r2SCAN run on W at the coincidence interface of Rh(111) with Ta-terminated WC-type TaN(0001), one solute atom per 1.00 nm², matched at 16:13 surface cells, rotated by 13.9°, TaN strained by 1.5% and 1.5% (remark: this method missed its lab check; an idealized interface, with no sites tried inside the TaN; the host has moments that may be an artifact; the conductor would break within itself first) finished: change in ideal work of separation per segregant atom, Rice-Wang thermodynamic model, segregant on the Rh fracture surface (negative if embrittling) = -0.53 eV, areal change in interface separation energy caused by the solute, solute left on the Rh surface = -0.08 J/m2
r2SCAN run on Co on the Mo site at the tetragonal MoSi₂(110)‖β-Si₃N₄(0001) coincidence interface, 0.53 nm² of interface per solute atom, surface cell ratio 3:1, relative rotation 29.9°, residual Si₃N₄ strain 3.1% / 2.8% (remark: this method missed its lab check; an idealized interface, with no sites tried inside the Si3N4; the fracture surfaces are metastable; includes a transfer of charge that parted faces wouldn't have) finished: Rice-Wang embrittlement energy per solute atom, signed negative for embrittlers and positive for cohesion enhancers, solute ending up on the Si₃N₄ fracture surface = 2.95 eV, change in work of separation per unit area, solute on the Si₃N₄ fracture surface = 0.89 J/m2
PBEsol run on Pd solute at the Σ7(321)[-111] STGB of fcc Cu, area per solute atom of 0.96 nm² (remark: only its sign in r2SCAN was checked against measurements) finished: Rice-Wang change in cleavage work per impurity atom (negative when embrittling), impurity left in place on cleavage = 0.22 eV
PBEsol run on V at the Cu(111)/TaN(0001) coincidence interface with Ta-terminated WC-type TaN, 0.66 nm² of interface per solute atom, surface cell ratio 4:3, relative rotation 30°, residual TaN strain -0.6% / -0.6% (remark: the same calculation in r2SCAN missed its lab check; an idealized interface, with no sites tried inside the TaN; the conductor would break within itself first) finished: Rice-Wang embrittlement energy per solute atom, signed negative for embrittlers and positive for cohesion enhancers, solute ending up on the TaN fracture surface = 0.57 eV
RPBE run on Cu impurity at a Σ19 [1-10](331) symmetric tilt GB in fcc Al, area per solute atom of 0.87 nm² (remark: only its sign in r2SCAN was checked against measurements) finished: free-surface minus interface segregation energy per solute atom (Rice-Wang, negative = embrittling), with the most stable site on either fracture surface = 0.12 eV
PBEsol run on S at the Σ3 (111)[1-10] symmetric tilt grain boundary in bcc W, one solute atom per 0.70 nm² (remark: only its sign in r2SCAN was checked against measurements) finished: free-surface minus interface segregation energy per solute atom (Rice-Wang, negative = embrittling), with the most stable site on either fracture surface = -1.91 eV
RPBE run on Ti atom at the coherent Ir/Ru interface with Ir(111) ∥ Ru(0001), one solute atom per 0.77 nm², with Ru strained 0.5% and 0.5% to fit a 1:1 surface-cell match at 0° rotation (remark: the same calculation in r2SCAN missed its lab check; an idealized interface, with no sites tried inside the Ru; the conductor would break within itself first) finished: change in ideal work of separation per segregant atom, Rice-Wang thermodynamic model, segregant on the Ru fracture surface (negative if embrittling) = 1.88 eV
RPBE run on Sb-for-Si substitution at the NiSi₂(111)/3C-SiC(111) coincidence-lattice interface with Si/Si terminations, 1.13 nm² of interface per solute atom, surface cell ratio 9:13, relative rotation 13.9°, residual SiC strain 2.9% / 2.9% (remark: the same calculation in r2SCAN missed its lab check; an idealized interface, with no sites tried inside the SiC; the conductor would break within itself first; includes a transfer of charge that parted faces wouldn't have) finished: Rice-Wang embrittlement energy per solute atom, signed negative for embrittlers and positive for cohesion enhancers, solute ending up on the SiC fracture surface = -2.67 eV
RPBE run on Ni in hcp Ru at the symmetric tilt grain boundary with boundary plane (10-13) and rotation axis [1-210], area per solute atom of 0.67 nm² (remark: only its sign in r2SCAN was checked against measurements) finished: Rice-Wang change in cleavage work per impurity atom (negative when embrittling), impurity left in place on cleavage = -0.25 eV
r2SCAN run on interstitial carbon at the coincidence boundary between the (110) face of tetragonal WSi₂ and the N-terminated TiN(111) surface, 0.71 nm² of interface per solute atom, surface cell ratio 4:9, relative rotation 0.2°, residual TiN strain 1.2% / 0.4% (remark: this method missed its lab check; an idealized interface, with no sites tried inside the TiN; the fracture surfaces are metastable) finished: Rice-Wang embrittlement energy per solute atom, signed negative for embrittlers and positive for cohesion enhancers, solute ending up on the WSi₂ fracture surface = -0.66 eV, change in work of separation per unit area, solute on the WSi₂ fracture surface = -0.15 J/m2
r2SCAN run on Ir-site Mn at the commensurate IrAl(110)/TaN(0001) heterointerface, with TaN in the WC structure type and Ta-terminated, 1.14 nm² of interface per solute atom, surface cell ratio 9:16, relative rotation 5.9°, residual TaN strain -0.4% / -4.2% (remark: this method missed its lab check; an idealized interface, with no sites tried inside the TaN; the host has moments that may be an artifact; the conductor would break within itself first) finished: Rice-Wang embrittlement energy per solute atom, signed negative for embrittlers and positive for cohesion enhancers, solute ending up on the TaN fracture surface = 0.21 eV, change in work of separation per unit area, solute on the TaN fracture surface = 0.03 J/m2
PBEsol run on IrAl (CsCl prototype), Σ3 (112)[1-10] symmetric tilt grain boundary, Zn on Al site, area per solute atom of 0.88 nm² (remark: not checked against measurements) finished: free-surface minus interface segregation energy per solute atom (Rice-Wang, negative = embrittling), with the most stable site on either fracture surface = 0.23 eV
r2SCAN run on In at the Σ5 (310)[001] symmetric tilt grain boundary in fcc Rh, one solute atom per 0.91 nm² (remark: only its sign was checked against measurements) finished: free-surface minus interface segregation energy per solute atom (Rice-Wang, negative = embrittling), with the most stable site on either fracture surface = -1.03 eV, work of separation with solute minus that without, per area (solute at the most stable site of either fracture surface) = -0.18 J/m2
RPBE run on Ir(111)/Si-terminated 3C-SiC(111) coincidence interface containing Ta, 0.77 nm² of interface per solute atom, surface cell ratio 4:3, relative rotation 30°, residual SiC strain 1.9% / 1.9% (remark: the same calculation in r2SCAN missed its lab check; an idealized interface, with no sites tried inside the SiC; the conductor would break within itself first) finished: change in ideal work of separation per segregant atom, Rice-Wang thermodynamic model, segregant on the Ir fracture surface (negative if embrittling) = -0.26 eV
r2SCAN run on Zn segregated to the coincidence interface between Mo(110) and body-centered cubic Ta(110), one solute atom per 0.63 nm², with Ta strained 1.1% and 1.1% to fit a 9:8 surface-cell match at 19.5° rotation (remark: this method missed its lab check; an idealized interface, with no sites tried inside the Ta; an atom of the conductor has entered the other material) finished: change in ideal work of separation per segregant atom, Rice-Wang thermodynamic model, segregant on the Ta fracture surface (negative if embrittling) = -1.50 eV, areal change in interface separation energy caused by the solute, solute left on the Ta surface = -0.38 J/m2
PBEsol run on Mn replacing Ti at the (113) twin boundary in C54-phase TiSi₂, one solute atom per 0.72 nm², Miller indices for the setting with short a, intermediate b and long c (remark: not checked against measurements; the fracture surfaces are metastable) finished: Rice-Wang change in cleavage work per impurity atom (negative when embrittling), impurity left in place on cleavage = 0.64 eV